First-principles data

cubic ZnS (F-43m) with Ga on 3.12% of the Zn sites (8.0×10²⁰ cm⁻³), periodic array of neutral dopants, at the undoped r2SCAN lattice, no spin-orbit coupling by r²SCAN (remark: not checked against measurements; its carriers are neither clearly free nor bound; the conduction band edge is ill-defined) => dopant-induced energy shift of the lowest level arising from conduction-band-edge splitting in the majority-spin channel -0.461 eV, spectral weight of the lowest level arising from conduction-band-edge splitting in the majority-spin channel 48 %, dopant-induced energy shift of the second-lowest level arising from conduction-band-edge splitting in the majority-spin channel 0.271 eV, percentage spectral weight of the second-lowest split CBM level, majority-spin channel 50 %
SiGe (F-43m) with S replacing 1.56% of the Ge atoms (3.7×10²⁰ cm⁻³), ordered alloy, periodic array of neutral dopants, at the undoped r2SCAN lattice, site symmetry -43m, no spin-orbit coupling by HSE06 on r2SCAN geometries (remark: not checked against measurements; another form is close in energy, and other methods may prefer it; its carriers are neither clearly free nor bound; the conduction band edge is ill-defined) => conduction band edge shift ΔEc on doping (lowest split level) -0.293 eV, spectral weight of the lowest CBM-derived level 33 %, change in energy on doping of the second-lowest level arising from the conduction band edge splitting 0.035 eV, unfolding weight of the second CBM sublevel in order of increasing energy 37 %, doping-induced shift of the third-lowest CBM sublevel 0.162 eV, spectral weight of the third-lowest CBM-derived level 29 %
tin-doped R3m InGaZnO4 with a dopant concentration of 3.1×10²¹ cm⁻³ (25% of the zinc sites), crystal with Ga and Zn in separate layers, periodic array of neutral dopants, at the undoped r2SCAN lattice, site symmetry m, no spin-orbit coupling by r²SCAN (remark: not checked against measurements; the host is distorted throughout the cell; another form is close in energy, and other methods may prefer it; the conduction band edge is ill-defined) => conduction band edge shift ΔEc on doping (lowest split level) -0.822 eV, spectral weight of the lowest CBM-derived level 73 %, change in energy on doping of the second-lowest level arising from the conduction band edge splitting 1.546 eV, unfolding weight of the second CBM sublevel in order of increasing energy 24 %
InAlP2 (P-4m2) with 1.56% of the P sites occupied by S (3.4×10²⁰ cm⁻³), ordered alloy, periodic array of neutral dopants, at the undoped r2SCAN lattice, no spin-orbit coupling by TASK on r2SCAN geometries (remark: not checked against measurements) => conduction band edge shift ΔEc on doping (lowest split level) -0.136 eV, spectral weight of the lowest CBM-derived level 28 %, change in energy on doping of the second-lowest level arising from the conduction band edge splitting 0.007 eV, unfolding weight of the second CBM sublevel in order of increasing energy 70 %
AlP (F-43m) with Se on 1.56% of the P sites (3.8×10²⁰ cm⁻³), periodic array of neutral dopants, at the undoped r2SCAN lattice, no spin-orbit coupling by TASK on r2SCAN geometries (remark: not checked against measurements) => conduction band edge shift ΔEc on doping (lowest split level) -0.129 eV, spectral weight of the lowest CBM-derived level 33 %, change in energy on doping of the second-lowest level arising from the conduction band edge splitting -0.007 eV, unfolding weight of the second CBM sublevel in order of increasing energy 67 %
2H-WS2:C (P63/mmc, [C] = 7.7×10²⁰ cm⁻³, 2.08% of S sites), bulk layered crystal, periodic array of neutral dopants, at the undoped r2SCAN+rVV10 lattice, no spin-orbit coupling by TASK on r2SCAN+rVV10 geometries (remark: not checked against measurements) => conduction band edge shift ΔEc on doping (lowest split level) 0.030 eV, spectral weight of the lowest CBM-derived level 58 %, change in energy on doping of the second-lowest level arising from the conduction band edge splitting 0.092 eV, unfolding weight of the second CBM sublevel in order of increasing energy 23 %, doping-induced shift of the third-lowest CBM sublevel 0.276 eV, spectral weight of the third-lowest CBM-derived level 10 %
AlN (P63mc) with Bi on 2.78% of the N sites (1.3×10²¹ cm⁻³), periodic array of neutral dopants, at the undoped r2SCAN lattice, no spin-orbit coupling by TASK on r2SCAN geometries (remark: not checked against measurements) => conduction band edge shift ΔEc on doping (lowest split level) -0.150 eV, spectral weight of the lowest CBM-derived level 82 %, change in energy on doping of the second-lowest level arising from the conduction band edge splitting 1.297 eV, unfolding weight of the second CBM sublevel in order of increasing energy 9 %
2H-WS2:Hf (P63/mmc, [Hf] = 7.7×10²⁰ cm⁻³, 4.17% of W sites), bulk layered crystal, periodic array of neutral dopants, at the undoped r2SCAN+rVV10 lattice, no spin-orbit coupling by LAK on r2SCAN+rVV10 geometries (remark: not checked against measurements; its carriers just fill a band of the ordered array, and might be free in a random alloy) => conduction band edge shift ΔEc on doping (lowest split level) -0.026 eV, spectral weight of the lowest CBM-derived level 20 %, change in energy on doping of the second-lowest level arising from the conduction band edge splitting 0.031 eV, unfolding weight of the second CBM sublevel in order of increasing energy 34 %, doping-induced shift of the third-lowest CBM sublevel 0.103 eV, spectral weight of the third-lowest CBM-derived level 40 %
diamond (Fd-3m) with As on 0.781% of the C sites (1.4×10²¹ cm⁻³), periodic array of neutral dopants, at the undoped r2SCAN lattice, no spin-orbit coupling by TASK on r2SCAN geometries (remark: not checked against measurements) => conduction band edge shift ΔEc on doping (lowest split level) -0.192 eV, spectral weight of the lowest CBM-derived level 53 %, change in energy on doping of the second-lowest level arising from the conduction band edge splitting -0.056 eV, unfolding weight of the second CBM sublevel in order of increasing energy 44 %
2H-WSe2:Cl (P63/mmc, [Cl] = 5.0×10²⁰ cm⁻³, 1.56% of Se sites), bulk layered crystal, periodic array of neutral dopants, at the undoped r2SCAN+rVV10 lattice, no spin-orbit coupling by TASK on r2SCAN+rVV10 geometries (remark: not checked against measurements; its carriers are neither clearly free nor bound) => dopant-induced energy shift of the lowest level arising from conduction-band-edge splitting in the majority-spin channel -0.160 eV, spectral weight of the lowest level arising from conduction-band-edge splitting in the majority-spin channel 24 %, dopant-induced energy shift of the second-lowest level arising from conduction-band-edge splitting in the majority-spin channel -0.048 eV, percentage spectral weight of the second-lowest split CBM level, majority-spin channel 56 %
hexagonal ZnO (P63mc) with Ta substituting for 6.25% of the Zn atoms (2.6×10²¹ cm⁻³), periodic array of neutral dopants, at the undoped r2SCAN lattice, site symmetry 1, no spin-orbit coupling by HSE06 on r2SCAN geometries (remark: not checked against measurements; the host is distorted throughout the cell; another form is close in energy, and other methods may prefer it; its carriers are neither clearly free nor bound; the conduction band edge is ill-defined) => conduction band edge shift ΔEc on doping (lowest split level) -1.244 eV, spectral weight of the lowest CBM-derived level 54 %, change in energy on doping of the second-lowest level arising from the conduction band edge splitting 0.893 eV, unfolding weight of the second CBM sublevel in order of increasing energy 31 %
Ge (Fd-3m) with Ti on 3.12% of the Ge sites (1.4×10²¹ cm⁻³), periodic array of neutral dopants, at the undoped r2SCAN lattice, no spin-orbit coupling, conduction band edge taken at L by HSE06 on r2SCAN geometries (remark: not checked against measurements) => conduction band edge shift ΔEc on doping (lowest split level) 0.035 eV, spectral weight of the lowest CBM-derived level 66 %, change in energy on doping of the second-lowest level arising from the conduction band edge splitting 0.528 eV, unfolding weight of the second CBM sublevel in order of increasing energy 10 %, doping-induced shift of the third-lowest CBM sublevel 1.554 eV, spectral weight of the third-lowest CBM-derived level 9 %
diamond (Fd-3m) with Ge on 1.56% of the C sites (2.8×10²¹ cm⁻³), periodic array of neutral dopants, at the undoped r2SCAN lattice, no spin-orbit coupling by TASK on r2SCAN geometries (remark: not checked against measurements) => conduction band edge shift ΔEc on doping (lowest split level) -0.049 eV, spectral weight of the lowest CBM-derived level 53 %, change in energy on doping of the second-lowest level arising from the conduction band edge splitting 0.044 eV, unfolding weight of the second CBM sublevel in order of increasing energy 42 %
Ti-doped Ge (Fd-3m, 6.8×10²⁰ cm⁻³, 1.56 at.% substitutional Ti), periodic array of neutral dopants, at the undoped r2SCAN lattice, no spin-orbit coupling, conduction band edge taken at L by LAK on r2SCAN geometries (remark: not checked against measurements) => conduction band edge shift ΔEc on doping (lowest split level) 0.030 eV, spectral weight of the lowest CBM-derived level 79 %, change in energy on doping of the second-lowest level arising from the conduction band edge splitting 0.310 eV, unfolding weight of the second CBM sublevel in order of increasing energy 9 %
cubic BN (F-43m) with C on 6.25% of the B sites (5.3×10²¹ cm⁻³), periodic array of neutral dopants, at the undoped r2SCAN lattice, site symmetry 3m, no spin-orbit coupling by TASK on r2SCAN geometries (remark: not checked against measurements; the conduction band edge is ill-defined) => dopant-induced energy shift of the lowest level arising from conduction-band-edge splitting in the majority-spin channel -2.420 eV, spectral weight of the lowest level arising from conduction-band-edge splitting in the majority-spin channel 14 %, dopant-induced energy shift of the second-lowest level arising from conduction-band-edge splitting in the majority-spin channel 0.063 eV, percentage spectral weight of the second-lowest split CBM level, majority-spin channel 66 %, doping-induced energy shift of the 3rd-lowest sublevel of the split conduction band edge, majority spin 0.818 eV, third-lowest split CB-edge level spectral weight, majority spin 16 %
4H-SiC (P63mc) doped with selenium to 3.0×10²¹ cm⁻³ (6.25% of the silicon sites), periodic array of neutral dopants, site beside 4 C (quasi-cubic), at the undoped r2SCAN lattice, site symmetry m, no spin-orbit coupling by HSE06 on r2SCAN geometries (remark: not checked against measurements; another form is close in energy, and other methods may prefer it; the conduction band edge is ill-defined) => conduction band edge shift ΔEc on doping (lowest split level) -0.320 eV, spectral weight of the lowest CBM-derived level 41 %, change in energy on doping of the second-lowest level arising from the conduction band edge splitting -0.006 eV, unfolding weight of the second CBM sublevel in order of increasing energy 26 %, doping-induced shift of the third-lowest CBM sublevel 0.173 eV, spectral weight of the third-lowest CBM-derived level 15 %
2H-MoS2 (P63/mmc) with F on 6.25% of the S sites (2.3×10²¹ cm⁻³), bulk layered crystal, periodic array of neutral dopants, at the undoped r2SCAN+rVV10 lattice, site symmetry m, no spin-orbit coupling by r2SCAN on r2SCAN+rVV10 geometries (remark: not checked against measurements; another form is close in energy, and other methods may prefer it) => dopant-induced energy shift of the lowest level arising from conduction-band-edge splitting in the majority-spin channel -0.983 eV, spectral weight of the lowest level arising from conduction-band-edge splitting in the majority-spin channel 7 %, dopant-induced energy shift of the second-lowest level arising from conduction-band-edge splitting in the majority-spin channel -0.217 eV, percentage spectral weight of the second-lowest split CBM level, majority-spin channel 24 %, doping-induced energy shift of the 3rd-lowest sublevel of the split conduction band edge, majority spin -0.024 eV, third-lowest split CB-edge level spectral weight, majority spin 17 %
cubic SrTiO3 (Pm-3m) doped with Ge on 12.5% of the Ti sites (2.1×10²¹ cm⁻³), periodic array of neutral dopants, at the undoped r2SCAN lattice, no spin-orbit coupling by LAK on r2SCAN geometries (remark: not checked against measurements) => conduction band edge shift ΔEc on doping (lowest split level) -26.846 eV, spectral weight of the lowest CBM-derived level 8 %, change in energy on doping of the second-lowest level arising from the conduction band edge splitting 0.058 eV, unfolding weight of the second CBM sublevel in order of increasing energy 68 %, doping-induced shift of the third-lowest CBM sublevel 0.431 eV, spectral weight of the third-lowest CBM-derived level 22 %
2H-MoS2:Sn (P63/mmc, [Sn] = 7.7×10²⁰ cm⁻³, 4.17% of Mo sites), bulk layered crystal, periodic array of neutral dopants, at the undoped r2SCAN+rVV10 lattice, site symmetry mm2, no spin-orbit coupling by LAK on r2SCAN+rVV10 geometries (remark: not checked against measurements; another form is close in energy, and other methods may prefer it) => dopant-induced energy shift of the lowest level arising from conduction-band-edge splitting in the majority-spin channel -0.386 eV, spectral weight of the lowest level arising from conduction-band-edge splitting in the majority-spin channel 9 %, dopant-induced energy shift of the second-lowest level arising from conduction-band-edge splitting in the majority-spin channel -0.125 eV, percentage spectral weight of the second-lowest split CBM level, majority-spin channel 23 %, doping-induced energy shift of the 3rd-lowest sublevel of the split conduction band edge, majority spin -0.058 eV, third-lowest split CB-edge level spectral weight, majority spin 13 %
2H-WSe2 (P63/mmc) with C on 2.08% of the Se sites (6.7×10²⁰ cm⁻³), bulk layered crystal, periodic array of neutral dopants, at the undoped r2SCAN+rVV10 lattice, no spin-orbit coupling by r2SCAN on r2SCAN+rVV10 geometries (remark: not checked against measurements) => conduction band edge shift ΔEc on doping (lowest split level) -0.570 eV, spectral weight of the lowest CBM-derived level 8 %, change in energy on doping of the second-lowest level arising from the conduction band edge splitting 0.050 eV, unfolding weight of the second CBM sublevel in order of increasing energy 80 %
AlP (F-43m) with O replacing 3.12% of the P atoms (7.6×10²⁰ cm⁻³), periodic array of neutral dopants, at the undoped r2SCAN lattice, site symmetry 3m, no spin-orbit coupling by r²SCAN (remark: not checked against measurements) => doping-induced shift of the lowest level of the split conduction band edge (minority spin) -0.230 eV, weight of the conduction band minimum (CBM) state in its lowest split level, minority spin 21 %, doping-induced energy shift of the second-lowest CBM sublevel, minority spin 0.044 eV, share of the conduction-band-edge spectral weight in its second-lowest split component (minority spin) 65 %, doping-induced energy shift of the 3rd-lowest sublevel of the split conduction band edge, minority spin 0.483 eV, percentage spectral weight of the third-lowest split CBM level, minority-spin channel 12 %
AlN:Si (P6₃mc) with [Si] = 6.7×10²⁰ cm⁻³ (1.39% of Al sites), periodic array of neutral dopants, at the undoped r2SCAN lattice, site symmetry m, no spin-orbit coupling by r²SCAN (remark: not checked against measurements; another form is close in energy, and other methods may prefer it) => dopant-induced energy shift of the lowest level arising from conduction-band-edge splitting in the majority-spin channel -0.853 eV, spectral weight of the lowest level arising from conduction-band-edge splitting in the majority-spin channel 13 %, dopant-induced energy shift of the second-lowest level arising from conduction-band-edge splitting in the majority-spin channel 0.042 eV, percentage spectral weight of the second-lowest split CBM level, majority-spin channel 85 %
2H-MoTe2 (P63/mmc) with N on 1% of the Te sites (2.6×10²⁰ cm⁻³), bulk layered crystal, periodic array of neutral dopants, at the undoped r2SCAN+rVV10 lattice, no spin-orbit coupling by r2SCAN on r2SCAN+rVV10 geometries (remark: not checked against measurements; its carriers are neither clearly free nor bound) => doping-induced shift of the lowest level of the split conduction band edge (minority spin) 0.022 eV, weight of the conduction band minimum (CBM) state in its lowest split level, minority spin 82 %, doping-induced energy shift of the second-lowest CBM sublevel, minority spin 0.145 eV, share of the conduction-band-edge spectral weight in its second-lowest split component (minority spin) 10 %
bulk BP (F-43m) in which O substitutes for 3.12% of the P (N_O = 1.3×10²¹ cm⁻³), periodic array of neutral dopants, at the undoped r2SCAN lattice, site symmetry 3m, no spin-orbit coupling by TASK on r2SCAN geometries (remark: not checked against measurements) => dopant-induced energy shift of the lowest level arising from conduction-band-edge splitting in the majority-spin channel -1.028 eV, spectral weight of the lowest level arising from conduction-band-edge splitting in the majority-spin channel 7 %, dopant-induced energy shift of the second-lowest level arising from conduction-band-edge splitting in the majority-spin channel 0.045 eV, percentage spectral weight of the second-lowest split CBM level, majority-spin channel 59 %, doping-induced energy shift of the 3rd-lowest sublevel of the split conduction band edge, majority spin 0.276 eV, third-lowest split CB-edge level spectral weight, majority spin 29 %
Mg-doped 4H-SiC (P6₃mc, 1.56% of Si sites substituted, 7.6×10²⁰ cm⁻³), periodic array of neutral dopants, site beside 4 C (quasi-cubic), at the undoped r2SCAN lattice, site symmetry 3m, no spin-orbit coupling by TASK on r2SCAN geometries (remark: not checked against measurements; another form is close in energy, and other methods may prefer it) => doping-induced shift of the lowest level of the split conduction band edge (minority spin) 0.014 eV, weight of the conduction band minimum (CBM) state in its lowest split level, minority spin 66 %, doping-induced energy shift of the second-lowest CBM sublevel, minority spin 0.098 eV, share of the conduction-band-edge spectral weight in its second-lowest split component (minority spin) 32 %
antimony-doped R3m InGaZnO4 with a dopant concentration of 1.4×10²¹ cm⁻³ (11.1% of the zinc sites), crystal with Ga and Zn in separate layers, periodic array of neutral dopants, at the undoped r2SCAN lattice, site symmetry m, no spin-orbit coupling by HSE06 on r2SCAN geometries (remark: not checked against measurements; another form is close in energy, and other methods may prefer it) => conduction band edge shift ΔEc on doping (lowest split level) -1.664 eV, spectral weight of the lowest CBM-derived level 32 %, change in energy on doping of the second-lowest level arising from the conduction band edge splitting 0.336 eV, unfolding weight of the second CBM sublevel in order of increasing energy 66 %
ZnO (P63mc) with Bi on 6.25% of the Zn sites (2.6×10²¹ cm⁻³), periodic array of neutral dopants, at the undoped r2SCAN lattice, no spin-orbit coupling by TASK on r2SCAN geometries (remark: not checked against measurements) => conduction band edge shift ΔEc on doping (lowest split level) -2.609 eV, spectral weight of the lowest CBM-derived level 23 %, change in energy on doping of the second-lowest level arising from the conduction band edge splitting 0.489 eV, unfolding weight of the second CBM sublevel in order of increasing energy 67 %